When Ge₂HfNb (space group P4/mmm, no. 123) is calculated with PET-MAD-S 1.6 (machine-learned potential), the frequency of the lowest Γ-point optical mode (negative values denote imaginary frequencies) is -53.13 cm^-1.